First-principles data

amorphous InGaZnO4 of low density (4.75 g/cm³), Ga atom (bonded to 4 O; 3.37 Å from the defect) at an O vacancy holding two H (charge +2; as one H on metal and a hydroxyl; the missing O was bonded to 2 In, 1 Ga and 1 Zn; nearest metals Ga at 1.9 Å, In at 2.2 Å, In at 2.6 Å, Zn at 2.6 Å and Zn at 3.5 Å); HSE06 on r²SCAN geometries (remark: such values missed their lab check; a learned potential made the glass); quadrupole coupling C_Q of ⁷¹Ga: 14.7 MHz